{"formula": "monoclinic HfO2", "sg": "P21/c", "case": "aluminum–zirconium complex (Al_Hf–Zr_Hf)", "xc": "PBE0", "binding energy Eb (energy released on pairing) for Al_Hf^0 + Zr_Hf^0 -> (Al_Hf-Zr_Hf)^0 [eV]": 0.01, "binding energy Eb (energy released on pairing) for Al_Hf^- + Zr_Hf^0 -> (Al_Hf-Zr_Hf)^- [eV]": 0.03}
{"formula": "α-quartz SiO2", "case": "carbon–fluorine complex (C_Si–F_O)", "xc": "HSE06", "remark": "the host may rearrange around F_O(0)", "binding energy Eb (energy released on pairing) for neutral defects [eV]": 2.47}
{"formula": "cubic diamond (C)", "case": "aluminum–magnesium complex (Al_C–Mg_C)", "xc": "HSE06", "binding energy Eb (energy released on pairing) for Al_C^0 + Mg_C^+ -> (Al_C-Mg_C)^+ [eV]": 3.92, "binding energy Eb (energy released on pairing) for Al_C^- + Mg_C^+ -> (Al_C-Mg_C)^0 [eV]": 3.97, "binding energy Eb (energy released on pairing) for Al_C^- + Mg_C^0 -> (Al_C-Mg_C)^- [eV]": 3.81}
{"formula": "α-Al2O3", "case": "calcium–zinc complex (Ca_Al–Zn_Al)", "xc": "HSE06", "binding energy Eb (energy released on pairing) for EF = Ev + Eg/2 [eV]": -0.44, "binding energy Eb (energy released on pairing) for n-type limit, EF = Ec [eV]": -0.44, "binding energy Eb (energy released on pairing) for neutral defects [eV]": 0.77}
{"formula": "m-ZrO2", "case": "lanthanum–yttrium complex (La_Zr–Y_Zr)", "xc": "HSE06", "binding energy Eb (energy released on pairing) for La_Zr^0 + Y_Zr^0 -> (La_Zr-Y_Zr)^0 [eV]": 0.83, "binding energy Eb (energy released on pairing) for La_Zr^- + Y_Zr^- -> (La_Zr-Y_Zr)^2- [eV]": -0.13}
{"formula": "HfZrO4", "sg": "Pc", "case": "Mg on Hf's site next to Y on Hf's site, an ordered alloy", "xc": "r2SCAN", "remark": "Mg_Hf–Y_Hf(-3) can rearrange into a lower defect; Mg_Hf–Y_Hf can rearrange into a lower defect", "binding energy Eb (energy released on pairing) for Mg_Hf^2- + Y_Hf^- -> (Mg_Hf-Y_Hf)^3- [eV]": -0.26}
{"formula": "monoclinic Ga2O3", "case": "tin–zinc complex (Sn_Ga–Zn_Ga)", "xc": "HSE06", "binding energy Eb (energy released on pairing) for Sn_Ga^+ + Zn_Ga^+ -> (Sn_Ga-Zn_Ga)^2+ [eV]": -0.29, "binding energy Eb (energy released on pairing) for Sn_Ga^+ + Zn_Ga^0 -> (Sn_Ga-Zn_Ga)^+ [eV]": 0.05, "binding energy Eb (energy released on pairing) for Sn_Ga^+ + Zn_Ga^- -> (Sn_Ga-Zn_Ga)^0 [eV]": 0.48}
{"formula": "wurtzite GaN", "sg": "P63mc", "case": "As on N's site next to Li on Ga's site", "xc": "r2SCAN", "remark": "As_N–Li_Ga can rearrange into a lower defect", "binding energy Eb (energy released on pairing) for As_N^+ + Li_Ga^0 -> (As_N-Li_Ga)^+ [eV]": 2.40, "binding energy Eb (energy released on pairing) for As_N^0 + Li_Ga^0 -> (As_N-Li_Ga)^0 [eV]": 2.02, "binding energy Eb (energy released on pairing) for As_N^0 + Li_Ga^- -> (As_N-Li_Ga)^- [eV]": 1.43, "binding energy Eb (energy released on pairing) for As_N^0 + Li_Ga^2- -> (As_N-Li_Ga)^2- [eV]": 0.46}